r²SCAN predicts that Ti5FeN6 in C2/m (remark: not the ground state) has a D(E) averaged from about 0.4 eV below to about 0.4 eV above E_F of 0.389 states/eV per atom, a spin polarisation near the Fermi level of -12.96 % and a largest atomic spin magnetic moment of 3.400 μB.
mTASK predicts that a sulfur substitutional on bromine in a sheet of RhTeBr (sublattice concentration 1/12) has a total magnetic moment per cell of 1 μB and a largest atomic spin magnetic moment of 0.274 μB.